Relaxed structures from a DFT study of SiN(CH3)2 adsorbed on Ru/Si-terminated CsCl-type RuSi(110) precovered with 6.2 C per nm²

They can include metastable forms and reference structures, such as a clean host or a free molecule. Learned potentials proposed many of the starting structures, and made any amorphous part.

A slab (C8H6NRu32Si33), relaxed in rev-vdW-DF2 with the first 32 atoms held:
80
Lattice="10.1525 0 0 -3.3842 9.5719 0 0 0 25" pbc="T T F"
Ru 0.846 1.196 6
Si 3.384 1.196 6
Ru 5.922 1.196 6
Si 8.46 1.196 6
Si 0 3.59 6
Ru 2.538 3.59 6
Si 5.076 3.59 6
Ru 7.614 3.59 6
Ru -0.846 5.982 6
Si 1.692 5.982 6
Ru 4.23 5.982 6
Si 6.768 5.982 6
Si -1.692 8.375 6
Ru 0.846 8.375 6
Si 3.384 8.375 6
Ru 5.922 8.375 6
Si 0 0 8.072
Ru 2.538 0 8.072
Si 5.076 0 8.072
Ru 7.614 0 8.072
Ru -0.846 2.393 8.072
Si 1.692 2.393 8.072
Ru 4.23 2.393 8.072
Si 6.768 2.393 8.072
Si -1.692 4.786 8.072
Ru 0.846 4.786 8.072
Si 3.384 4.786 8.072
Ru 5.922 4.786 8.072
Ru -2.538 7.179 8.072
Si 0 7.179 8.072
Ru 2.538 7.179 8.072
Si 5.076 7.179 8.072
Ru 0.86 1.198 10.112
Si 3.436 1.225 10.135
Ru 5.932 1.176 10.075
Si -0.025 3.569 10.147
Ru 2.558 3.584 10.068
Si 5.147 3.577 10.127
Ru 7.646 3.586 10.067
Si 6.752 5.921 10.138
Ru -0.924 6.01 10.139
Si 1.754 6.003 10.128
Ru 4.245 6.004 10.083
Ru 0.812 8.424 10.142
Si 3.42 8.417 10.133
Ru 5.951 8.369 10.084
Si 8.427 1.234 10.221
Si -1.702 8.386 10.176
Ru 0.84 4.818 11.998
Si 10.019 0.053 12.059
Ru 4.283 2.528 12.128
Ru 5.807 4.803 12.149
Si 0.173 7.066 12.117
Ru 2.61 7.253 12.063
Ru 2.512 0.028 12.187
Ru -0.776 2.44 12.198
Si 5.101 7.219 12.215
Ru 7.53 7.233 12.21
Ru 4.258 9.506 12.169
C 2.513 3.605 12.284
Si 1.51 2.105 12.374
Si 3.455 5.159 12.364
C -1.022 5.794 12.395
C 0.972 8.593 12.467
Si 5.246 0.531 12.842
Si 7.984 4.537 12.951
C 5.834 3.051 13.144
C 6.706 0.361 13.919
Si 7.231 2.061 13.921
C 8.642 3.15 13.927
Si -2.121 8.7 13.945
N -2.759 9.182 15.443
H 6.056 7.553 15.52
H 1.892 1.287 15.602
C 1.035 0.836 16.121
H 0.206 1.565 16.122
C 6.29 8.468 16.082
H 5.386 9.101 16.099
H 6.556 8.194 17.117
H 1.325 0.623 17.164

A slab (C8H6NRu32Si33), relaxed in rev-vdW-DF2 with the first 32 atoms held:
80
Lattice="10.1525 0 0 -3.3842 9.5719 0 0 0 25" pbc="T T F"
Ru 0.846 1.196 6
Si 3.384 1.196 6
Ru 5.922 1.196 6
Si 8.46 1.196 6
Si 0 3.59 6
Ru 2.538 3.59 6
Si 5.076 3.59 6
Ru 7.614 3.59 6
Ru -0.846 5.982 6
Si 1.692 5.982 6
Ru 4.23 5.982 6
Si 6.768 5.982 6
Si -1.692 8.375 6
Ru 0.846 8.375 6
Si 3.384 8.375 6
Ru 5.922 8.375 6
Si 0 0 8.072
Ru 2.538 0 8.072
Si 5.076 0 8.072
Ru 7.614 0 8.072
Ru -0.846 2.393 8.072
Si 1.692 2.393 8.072
Ru 4.23 2.393 8.072
Si 6.768 2.393 8.072
Si -1.692 4.786 8.072
Ru 0.846 4.786 8.072
Si 3.384 4.786 8.072
Ru 5.922 4.786 8.072
Ru -2.538 7.179 8.072
Si 0 7.179 8.072
Ru 2.538 7.179 8.072
Si 5.076 7.179 8.072
Ru 5.969 8.432 10.015
Ru 5.907 1.187 10.059
Si 8.4 1.208 10.147
Ru 0.799 1.265 10.147
Si 5.1 3.548 10.135
Ru 2.56 3.606 10.131
Ru 7.624 3.591 10.088
Si 1.668 5.96 10.104
Ru 4.265 6.049 10.133
Si 6.755 5.996 10.123
Ru 0.878 8.332 10.103
Si 3.381 8.391 10.113
Si 3.423 1.186 10.176
Si 0 3.597 10.173
Ru -0.829 5.956 10.155
Si -1.709 8.308 10.173
Ru -0.865 9.513 12.043
Ru 5.782 4.781 12.127
Ru 7.552 7.05 12.131
Ru 2.631 7.121 12.122
Ru 4.241 9.453 12.056
Ru 4.268 2.483 12.182
Ru 0.853 4.731 12.187
Si 8.243 4.673 12.163
Si 3.302 4.852 12.219
Si 6.579 9.168 12.237
Ru 9.267 2.414 12.279
C 4.702 6.564 12.309
C 0.944 8.403 12.327
C 0.799 1.114 12.424
Si 1.927 2.55 12.37
Si -0.212 6.939 12.379
Si 5.147 0.393 12.859
C 5.345 7.705 12.99
C 5.901 3.084 13.134
Si 7.316 1.923 13.429
C 6.626 0.302 14.012
Si -0.17 3.808 14.01
Si 3.772 8.078 14.089
N -0.449 4.041 15.668
H 0.859 5.699 15.668
H 8.42 2.391 15.965
C 0.19 5.163 16.357
C 8.818 3.254 16.517
H -0.571 5.871 16.728
H 7.97 3.866 16.869
H 0.782 4.801 17.214
H -0.788 2.876 17.398

A slab (C8H6NRu32Si33), relaxed in rev-vdW-DF2 with the first 32 atoms held:
80
Lattice="10.1525 0 0 -3.3842 9.5719 0 0 0 25" pbc="T T F"
Ru 0.846 1.196 6
Si 3.384 1.196 6
Ru 5.922 1.196 6
Si 8.46 1.196 6
Si 0 3.59 6
Ru 2.538 3.59 6
Si 5.076 3.59 6
Ru 7.614 3.59 6
Ru -0.846 5.982 6
Si 1.692 5.982 6
Ru 4.23 5.982 6
Si 6.768 5.982 6
Si -1.692 8.375 6
Ru 0.846 8.375 6
Si 3.384 8.375 6
Ru 5.922 8.375 6
Si 0 0 8.072
Ru 2.538 0 8.072
Si 5.076 0 8.072
Ru 7.614 0 8.072
Ru -0.846 2.393 8.072
Si 1.692 2.393 8.072
Ru 4.23 2.393 8.072
Si 6.768 2.393 8.072
Si -1.692 4.786 8.072
Ru 0.846 4.786 8.072
Si 3.384 4.786 8.072
Ru 5.922 4.786 8.072
Ru -2.538 7.179 8.072
Si 0 7.179 8.072
Ru 2.538 7.179 8.072
Si 5.076 7.179 8.072
Ru 0.803 1.229 10.119
Si 3.456 1.217 10.134
Ru 5.94 1.175 10.087
Si 8.462 1.235 10.143
Si 0.019 3.574 10.136
Ru 2.52 3.591 10.062
Ru 7.629 3.604 10.111
Si 1.722 5.943 10.124
Ru 4.284 6.025 10.057
Si 6.757 5.972 10.145
Ru 0.853 8.336 10.082
Si -1.674 8.402 10.137
Ru 5.949 8.402 10.068
Si 5.093 3.59 10.173
Ru -0.845 5.965 10.188
Si 3.348 8.372 10.155
Ru 2.571 0.042 12.06
Ru 7.584 0.019 12.124
Si 1.789 2.347 12.075
Si -1.596 4.528 12.118
Ru 2.51 7.02 12.077
Ru 4.23 2.57 12.173
Ru 0.839 4.701 12.214
Ru 5.772 4.894 12.241
Si 4.816 7.138 12.247
Ru 7.56 7.176 12.168
Ru -0.79 2.291 12.326
C 0.955 8.362 12.301
C 5.967 8.52 12.251
Si -0.183 6.913 12.428
Si 0.367 0.277 12.677
Si 5.096 0.42 12.765
Si 3.059 4.48 13.025
C 5.892 3.137 13.096
C 7.457 5.513 13.145
C 4.061 5.918 13.342
Si 7.357 2.094 13.539
C 6.62 0.434 13.782
Si 0.018 3.615 14.054
N 0.052 3.647 15.744
H 1.145 5.454 15.758
H 9.148 1.838 16.002
C 0.698 4.744 16.466
C -0.569 2.645 16.605
H 1.492 4.354 17.124
H -0.04 5.281 17.085
H 8.785 3.1 17.216
H 0.183 2.208 17.284

A slab (C8H6NRu32Si33), relaxed in rev-vdW-DF2 with the first 32 atoms held:
80
Lattice="10.1525 0 0 -3.3842 9.5719 0 0 0 25" pbc="T T F"
Ru 0.846 1.196 6
Si 3.384 1.196 6
Ru 5.922 1.196 6
Si 8.46 1.196 6
Si 0 3.59 6
Ru 2.538 3.59 6
Si 5.076 3.59 6
Ru 7.614 3.59 6
Ru -0.846 5.982 6
Si 1.692 5.982 6
Ru 4.23 5.982 6
Si 6.768 5.982 6
Si -1.692 8.375 6
Ru 0.846 8.375 6
Si 3.384 8.375 6
Ru 5.922 8.375 6
Si 0 0 8.072
Ru 2.538 0 8.072
Si 5.076 0 8.072
Ru 7.614 0 8.072
Ru -0.846 2.393 8.072
Si 1.692 2.393 8.072
Ru 4.23 2.393 8.072
Si 6.768 2.393 8.072
Si -1.692 4.786 8.072
Ru 0.846 4.786 8.072
Si 3.384 4.786 8.072
Ru 5.922 4.786 8.072
Ru -2.538 7.179 8.072
Si 0 7.179 8.072
Ru 2.538 7.179 8.072
Si 5.076 7.179 8.072
Ru 0.846 1.196 10.093
Ru 5.922 1.179 10.069
Si 5.099 3.53 10.149
Ru 2.569 3.623 10.055
Ru 7.637 3.605 10.075
Si 1.697 5.941 10.128
Ru 4.262 5.994 10.069
Si 6.754 5.954 10.115
Ru 0.806 8.439 10.143
Si 3.399 8.405 10.12
Ru 5.943 8.365 10.088
Si 8.428 1.237 10.166
Si 3.428 1.266 10.185
Si -0.015 3.532 10.152
Ru -0.881 5.992 10.17
Si -1.686 8.396 10.169
Si 10.121 0.017 12.041
Ru 2.573 7.189 12.006
Ru 0.813 4.593 12.09
Ru 5.845 4.737 12.11
Si 0.285 6.945 12.146
Ru 4.229 9.532 12.135
Ru 2.508 0.071 12.223
Ru 9.321 2.285 12.198
Ru 4.162 2.501 12.197
Si 3.133 4.717 12.234
Ru 7.593 7.222 12.184
Si 8.134 4.33 12.388
C 4.278 6.059 12.447
Si 5.318 7.5 12.368
C 0.964 8.564 12.392
C -0.994 5.798 12.534
Si 5.184 0.516 12.88
Si 1.381 2.03 12.902
C 5.963 3.026 12.968
C 2.393 3.448 13.278
Si 7.445 2.062 13.614
C 6.724 0.394 13.872
Si -1.988 8.598 13.976
H 6.27 7.29 15.534
N -2.608 8.971 15.512
H 1.987 1.113 15.757
C 6.487 8.181 16.139
H 5.564 8.78 16.223
C 1.172 0.583 16.269
H 0.315 1.273 16.37
H 6.794 7.858 17.148
H 1.515 0.299 17.279

A slab (C8H6NRu32Si33), relaxed in rev-vdW-DF2 with the first 32 atoms held:
80
Lattice="10.1525 0 0 -3.3842 9.5719 0 0 0 25" pbc="T T F"
Ru 0.846 1.196 6
Si 3.384 1.196 6
Ru 5.922 1.196 6
Si 8.46 1.196 6
Si 0 3.59 6
Ru 2.538 3.59 6
Si 5.076 3.59 6
Ru 7.614 3.59 6
Ru -0.846 5.982 6
Si 1.692 5.982 6
Ru 4.23 5.982 6
Si 6.768 5.982 6
Si -1.692 8.375 6
Ru 0.846 8.375 6
Si 3.384 8.375 6
Ru 5.922 8.375 6
Si 0 0 8.072
Ru 2.538 0 8.072
Si 5.076 0 8.072
Ru 7.614 0 8.072
Ru -0.846 2.393 8.072
Si 1.692 2.393 8.072
Ru 4.23 2.393 8.072
Si 6.768 2.393 8.072
Si -1.692 4.786 8.072
Ru 0.846 4.786 8.072
Si 3.384 4.786 8.072
Ru 5.922 4.786 8.072
Ru -2.538 7.179 8.072
Si 0 7.179 8.072
Ru 2.538 7.179 8.072
Si 5.076 7.179 8.072
Ru 4.191 5.948 10.04
Ru 0.869 1.18 10.094
Si 3.43 1.22 10.116
Ru 5.942 1.177 10.096
Si -0.013 3.593 10.131
Ru 2.504 3.58 10.07
Si 5.172 3.582 10.144
Ru 7.66 3.64 10.086
Si 6.759 5.966 10.143
Ru -0.866 6.052 10.097
Ru 0.839 8.422 10.114
Ru 5.955 8.358 10.086
Si 8.41 1.215 10.181
Si 1.663 6.002 10.168
Si -1.692 8.351 10.167
Si 3.441 8.386 10.178
Si 10.039 0.08 12.037
Ru -0.817 2.435 12.144
Ru 4.225 2.524 12.094
Ru 0.726 4.785 12.079
Ru 2.62 7.208 12.073
Ru 2.491 0.009 12.188
Ru 5.813 4.902 12.151
Ru -2.527 7.179 12.233
Ru 4.274 9.504 12.216
Si 3.41 5.038 12.273
Si -0.11 6.913 12.312
C 0.95 8.417 12.306
Si 1.461 2.065 12.377
C 2.428 3.564 12.364
Si 8.372 4.828 12.602
Si 5.16 0.448 12.744
Si 5.331 7.489 12.805
C 5.836 3.115 12.95
C 4.202 6.231 13.362
Si 7.245 2.228 13.724
C 8.624 3.389 13.735
C 6.657 0.523 13.817
Si -2.013 8.588 13.984
H 1.885 1.306 15.502
N -2.613 9.087 15.492
H 6.376 7.341 15.748
C 1.117 0.797 16.101
H 0.226 1.447 16.154
C 6.562 8.303 16.246
H 5.606 8.851 16.312
H 1.507 0.647 17.121
H 6.93 8.108 17.267

A slab (C6Ru32Si32), relaxed in rev-vdW-DF2 with the first 32 atoms held:
70
Lattice="10.1525 0 0 -3.3842 9.5719 0 0 0 25" pbc="T T F"
Ru 0.846 1.196 6
Si 3.384 1.196 6
Ru 5.922 1.196 6
Si 8.46 1.196 6
Si 0 3.59 6
Ru 2.538 3.59 6
Si 5.076 3.59 6
Ru 7.614 3.59 6
Ru -0.846 5.982 6
Si 1.692 5.982 6
Ru 4.23 5.982 6
Si 6.768 5.982 6
Si -1.692 8.375 6
Ru 0.846 8.375 6
Si 3.384 8.375 6
Ru 5.922 8.375 6
Si 0 0 8.072
Ru 2.538 0 8.072
Si 5.076 0 8.072
Ru 7.614 0 8.072
Ru -0.846 2.393 8.072
Si 1.692 2.393 8.072
Ru 4.23 2.393 8.072
Si 6.768 2.393 8.072
Si -1.692 4.786 8.072
Ru 0.846 4.786 8.072
Si 3.384 4.786 8.072
Ru 5.922 4.786 8.072
Ru -2.538 7.179 8.072
Si 0 7.179 8.072
Ru 2.538 7.179 8.072
Si 5.076 7.179 8.072
Ru -0.816 6.034 10.04
Ru 0.803 1.218 10.079
Si 3.394 1.195 10.137
Ru 5.933 1.183 10.088
Ru 2.516 3.608 10.078
Si 5.155 3.579 10.147
Ru 7.651 3.592 10.051
Ru 4.26 5.976 10.099
Si -1.723 8.361 10.15
Ru 0.868 8.411 10.068
Ru 5.947 8.36 10.066
Si 8.441 1.203 10.217
Si -0.04 3.589 10.205
Si 6.803 5.929 10.18
Si 1.707 6.001 10.157
Si 3.428 8.409 10.155
Ru 2.473 0.042 12.057
Ru 4.231 2.512 12.108
Ru 0.744 4.869 12.086
Ru 7.586 7.111 12.105
Ru 2.576 7.226 12.07
Ru 9.29 2.393 12.206
Ru 5.844 4.748 12.209
Si -0.146 7.092 12.173
Si 5.112 7.176 12.189
Ru 4.319 9.458 12.183
Si 6.761 9.478 12.209
Si 1.435 2.106 12.349
C 2.446 3.614 12.27
C 0.91 8.501 12.31
Si 3.466 5.125 12.37
Si 5.139 0.455 12.728
C -0.955 5.747 13.007
C 5.792 2.976 13.154
Si 7.999 4.449 13.197
C 6.577 0.219 13.812
Si 7.134 1.904 13.94
C 8.582 2.927 14.005
